Simulation summary

[rev-vdW-DF2] surface-bound Ru(CH₃C(O)CHC(CH₂)O) on the aluminum/ruthenium-terminated (110) facet of RuAl: Ru–O bond length in the adsorbate = 1.97 Å, longest intra-adsorbate C-O bond length = 1.36 Å